* tetragonal Ga11Ru20Hf14 in No. 87: DFT-r2SCAN crystallographic density D_x 12.40 g/cc, E_hull (compound itself excluded from the hull) -9 meV atom⁻¹, atomisation energy per atom 6.19 eV atom⁻¹, total DOS at the Fermi energy 0.09 per eV per atom
* trigonal AlInTeO6 in No. 163: r2SCAN+rVV10 crystallographic density D_x 6.15 g/cc, E_hull (compound itself excluded from the hull) 13 meV atom⁻¹, atomisation energy per atom 4.93 eV atom⁻¹
* tetragonal Al8GaIn7As16 in No. 81: DFT-r2SCAN crystallographic density D_x 4.74 g/cc, E_hull (compound itself excluded from the hull) 6 meV atom⁻¹, atomisation energy per atom 3.45 eV atom⁻¹
* WMoB in Fmmm: DFT-r2SCAN crystallographic density D_x 13.18 g/cc, E_hull (compound itself excluded from the hull) 49 meV atom⁻¹, atomisation energy per atom 6.90 eV atom⁻¹, total DOS at the Fermi energy 0.61 per eV per atom
* triclinic Zr12Li23N23 in No. 1: DFT-r2SCAN crystallographic density D_x 4.31 g/cc, E_hull (compound itself excluded from the hull) 29 meV atom⁻¹, atomisation energy per atom 4.99 eV atom⁻¹
* triclinic ThCe2PbGe4O16 in No. 1: DFT-r2SCAN crystallographic density D_x 7.24 g/cc, E_hull (compound itself excluded from the hull) 49 meV atom⁻¹, atomisation energy per atom 5.68 eV atom⁻¹
* cubic SrN2O6 in No. 205: r2SCAN+rVV10 crystallographic density D_x 3.08 g/cc, E_hull (compound itself excluded from the hull) -354 meV atom⁻¹, atomisation energy per atom 4.41 eV atom⁻¹; vs expt.: density = 2.986 g/cm³ (cubic, directly measured density)
* Ir3Ge7 in Im-3m: DFT-PBEsol crystallographic density D_x 11.03 g/cc, E_hull (compound itself excluded from the hull) -39 meV atom⁻¹, total DOS at the Fermi energy 0.09 per eV per atom